| Compound | Case | Theory | Remark | Result |
|---|---|---|---|---|
| amorphous InGaZnO$_{4}$ with a low mass density of 5.24 g cm⁻³ | O vacancy holding one H (charge 0; as H on metal; the missing O was bonded to 2 Ga and 1 Zn; nearest metals Ga at 1.7 Å, Ga at 1.8 Å, Zn at 3.1 Å, Zn at 3.4 Å and In at 3.8 Å) | r2SCAN meta-GGA | not checked against measurements; a learned potential made the glass; this form is never the stable one in HSE06 | second-moment width √M$_{2}$ of the full In, Ga and H ESR hyperfine envelope 121.8 mT; rms width of the whole ESR spectrum from In, Ga and H hyperfine coupling with the dominant nucleus omitted 76.6 mT; normalized participation ratio of the spin density (~170-atom cell) 0.038 |
| a-InGaZnO (In:Ga:Zn = 1:4:1) | O vacancy (charge +1; the missing O was bonded to 3 Ga; nearest metals Ga at 1.6 Å, Ga at 1.8 Å, Ga at 2.4 Å, Ga at 3.6 Å and Ga at 3.7 Å) | LAK on r2SCAN geometries | not checked against measurements; a learned potential made the glass; this form is never the stable one in HSE06 | second-moment width √M$_{2}$ of the full In, Ga and H ESR hyperfine envelope 62.3 mT; rms width of the whole ESR spectrum from In, Ga and H hyperfine coupling with the dominant nucleus omitted 31.6 mT; normalized participation ratio of the spin density (~170-atom cell) 0.044 |
| a-GaZnO (Ga:Zn = 5:1) | O vacancy (charge +1; the missing O was bonded to 3 Ga; nearest metals Ga at 1.6 Å, Ga at 1.7 Å, Ga at 2.6 Å, Ga at 3.3 Å and Ga at 3.4 Å) | HSE06 on r2SCAN geometries | not checked against measurements; a learned potential made the glass; the structure isn't a minimum in HSE06; this form is never the stable one in HSE06 | second-moment width √M$_{2}$ of the full In, Ga and H ESR hyperfine envelope 49.2 mT; rms width of the whole ESR spectrum from In, Ga and H hyperfine coupling with the dominant nucleus omitted 30.2 mT; normalized participation ratio of the spin density (~170-atom cell) 0.042 |
| amorphous-phase Ga$_{2}$O$_{3}$ | O vacancy (charge +1; the missing O was bonded to 3 Ga; nearest metals Ga at 1.7 Å, Ga at 1.9 Å, Ga at 2.4 Å, Ga at 3.3 Å and Ga at 3.6 Å) | r2SCAN meta-GGA | not checked against measurements; a learned potential made the glass; this form is never the stable one in HSE06 | second-moment width √M$_{2}$ of the full In, Ga and H ESR hyperfine envelope 61.1 mT; rms width of the whole ESR spectrum from In, Ga and H hyperfine coupling with the dominant nucleus omitted 40.5 mT; normalized participation ratio of the spin density (~180-atom cell) 0.047 |
| amorphous Ga-Zn oxide (Ga:Zn = 1:1) | O vacancy (charge +1; the missing O was bonded to 2 Ga and 1 Zn; nearest metals Ga at 1.8 Å, Zn at 2.2 Å, Ga at 2.9 Å, Zn at 2.9 Å and Ga at 3.2 Å) | r2SCAN meta-GGA | not checked against measurements; a learned potential made the glass; this form is never the stable one in HSE06 | second-moment width √M$_{2}$ of the full In, Ga and H ESR hyperfine envelope 107.3 mT; rms width of the whole ESR spectrum from In, Ga and H hyperfine coupling with the dominant nucleus omitted 2.2 mT; normalized participation ratio of the spin density (~160-atom cell) 0.028 |
| a-InGaZnO (In:Ga:Zn = 1:3:6) | O vacancy (charge +1) | r2SCAN meta-GGA | not checked against measurements; a learned potential made the glass; such forms are almost never the stable ones; some sites may ionize in a larger cell | standard deviation of the full EPR spectrum due to In, Ga and H hyperfine coupling, averaged over 37 sites 86.4 mT; narrowest overall EPR linewidth (standard deviation) from In, Ga and H hyperfine interactions across 37 sites 3.4 mT; second-moment width √M$_{2}$ of the whole EPR spectrum from In, Ga and H hyperfine couplings (highest of 37 sites) 587.7 mT; standard deviation (1σ) across 37 sites of the overall rms ESR linewidth from In, Ga and H hyperfine coupling 120.6 mT |
| a-GaZnO (Ga:Zn = 1:5) | O vacancy (charge +1; the missing O was bonded to 4 Zn; nearest metals Zn at 1.8 Å, Zn at 1.9 Å, Zn at 2.0 Å, Zn at 2.4 Å and Zn at 3.1 Å) | r2SCAN meta-GGA | not checked against measurements; a learned potential made the glass; this form is never the stable one in HSE06 | second-moment width √M$_{2}$ of the full In, Ga and H ESR hyperfine envelope 1.6 mT; rms width of the whole ESR spectrum from In, Ga and H hyperfine coupling with the dominant nucleus omitted 1.2 mT; normalized participation ratio of the spin density (~150-atom cell) 0.067 |
| a-InGaZnO (In:Ga:Zn = 1:2:1) | O vacancy holding one H (charge 0; as H on metal; the missing O was bonded to 1 In and 2 Ga; nearest metals In at 1.7 Å, Ga at 1.8 Å, In at 2.7 Å, Ga at 2.8 Å and Ga at 3.3 Å) | r2SCAN meta-GGA | not checked against measurements; a learned potential made the glass; it may ionize in a larger cell; this form is never the stable one in HSE06 | second-moment width √M$_{2}$ of the full In, Ga and H ESR hyperfine envelope 226.6 mT; rms width of the whole ESR spectrum from In, Ga and H hyperfine coupling with the dominant nucleus omitted 45.0 mT; normalized participation ratio of the spin density (~170-atom cell) 0.061 |
| a-GaZnO (Ga:Zn = 2:1) | O vacancy holding one H (charge 0; as H on metal; the missing O was bonded to 2 Ga and 1 Zn; nearest metals Zn at 1.9 Å, Ga at 2.0 Å, Ga at 2.5 Å, Ga at 2.7 Å and Ga at 3.2 Å) | r2SCAN meta-GGA | not checked against measurements; a learned potential made the glass; this form is never the stable one in HSE06 | second-moment width √M$_{2}$ of the full In, Ga and H ESR hyperfine envelope 130.0 mT; rms width of the whole ESR spectrum from In, Ga and H hyperfine coupling with the dominant nucleus omitted 3.0 mT; normalized participation ratio of the spin density (~170-atom cell) 0.027 |
| a-GaZnO (Ga:Zn = 1:2) | O vacancy (charge +1; the missing O was bonded to 1 Ga and 3 Zn; nearest metals Ga at 1.9 Å, Zn at 2.2 Å, Zn at 2.3 Å, Zn at 2.5 Å and Zn at 3.5 Å) | r2SCAN meta-GGA | not checked against measurements; a learned potential made the glass; it may ionize in a larger cell; this form is never the stable one in HSE06 | second-moment width √M$_{2}$ of the full In, Ga and H ESR hyperfine envelope 101.2 mT; rms width of the whole ESR spectrum from In, Ga and H hyperfine coupling with the dominant nucleus omitted 1.5 mT; normalized participation ratio of the spin density (~160-atom cell) 0.039 |
| a-InZnO (In:Zn = 1:1) | O vacancy (charge +1; the missing O was bonded to 1 In and 2 Zn; nearest metals Zn at 1.8 Å, In at 2.0 Å, Zn at 2.3 Å, Zn at 3.4 Å and Zn at 3.5 Å) | LAK on r2SCAN geometries | not checked against measurements; a learned potential made the glass; this form is never the stable one in HSE06 | second-moment width √M$_{2}$ of the full In, Ga and H ESR hyperfine envelope 323.4 mT; rms width of the whole ESR spectrum from In, Ga and H hyperfine coupling with the dominant nucleus omitted 4.2 mT; normalized participation ratio of the spin density (~160-atom cell) 0.048 |
| amorphous In-Ga-Zn oxide (In:Ga:Zn = 3:1:2) | O vacancy holding one H (charge 0; as H on metal; the missing O was bonded to 3 In and 1 Ga; nearest metals Zn at 1.7 Å, Ga at 1.8 Å, In at 2.5 Å, Zn at 2.9 Å and Zn at 3.5 Å) | r2SCAN meta-GGA | not checked against measurements; a learned potential made the glass; this form is never the stable one in HSE06 | second-moment width √M$_{2}$ of the full In, Ga and H ESR hyperfine envelope 64.5 mT; rms width of the whole ESR spectrum from In, Ga and H hyperfine coupling with the dominant nucleus omitted 19.6 mT; normalized participation ratio of the spin density (~170-atom cell) 0.048 |
| a-InGaZnO (In:Ga:Zn = 3:2:1) | O vacancy (charge +1; the missing O was bonded to 1 In, 1 Ga and 1 Zn; nearest metals Zn at 2.1 Å, In at 2.4 Å, Ga at 2.4 Å, Ga at 2.6 Å and Zn at 3.2 Å) | r2SCAN meta-GGA | not checked against measurements; a learned potential made the glass; this form is never the stable one in HSE06 | second-moment width √M$_{2}$ of the full In, Ga and H ESR hyperfine envelope 131.3 mT; rms width of the whole ESR spectrum from In, Ga and H hyperfine coupling with the dominant nucleus omitted 49.1 mT; normalized participation ratio of the spin density (~170-atom cell) 0.051 |
| a-InGaZnO (In:Ga:Zn = 1:1:2) | O vacancy holding one H (charge 0; as H on metal; the missing O was bonded to 1 In, 1 Ga and 2 Zn; nearest metals Zn at 1.9 Å, Ga at 2.0 Å, In at 2.1 Å, Zn at 2.3 Å and Zn at 3.4 Å) | r2SCAN meta-GGA | not checked against measurements; a learned potential made the glass; it may ionize in a larger cell; this form is never the stable one in HSE06 | second-moment width √M$_{2}$ of the full In, Ga and H ESR hyperfine envelope 238.9 mT; rms width of the whole ESR spectrum from In, Ga and H hyperfine coupling with the dominant nucleus omitted 16.6 mT; normalized participation ratio of the spin density (~160-atom cell) 0.071 |
| a-InGaZnO (In:Ga:Zn = 1:3:2) | interstitial H (charge 0; as H on metal; nearest metals Zn at 1.8 Å, Ga at 1.9 Å, Ga at 2.8 Å, Ga at 2.8 Å and Zn at 3.1 Å) | LAK on r2SCAN geometries | not checked against measurements; a learned potential made the glass; this form is never the stable one in HSE06 | second-moment width √M$_{2}$ of the full In, Ga and H ESR hyperfine envelope 15.7 mT; rms width of the whole ESR spectrum from In, Ga and H hyperfine coupling with the dominant nucleus omitted 9.0 mT; normalized participation ratio of the spin density (~170-atom cell) 0.037 |
| a-InGaZnO (In:Ga:Zn = 5:1:6) | O vacancy holding one H (charge 0; as H on metal; the missing O was bonded to 3 In and 1 Ga; nearest metals In at 2.2 Å, Ga at 2.5 Å, In at 2.7 Å, In at 2.9 Å and Zn at 3.4 Å) | HSE06 on r2SCAN geometries | not checked against measurements; a learned potential made the glass; it may ionize in a larger cell; this form is never the stable one in HSE06 | second-moment width √M$_{2}$ of the full In, Ga and H ESR hyperfine envelope 55.2 mT; rms width of the whole ESR spectrum from In, Ga and H hyperfine coupling with the dominant nucleus omitted 17.9 mT; normalized participation ratio of the spin density (~160-atom cell) 0.049 |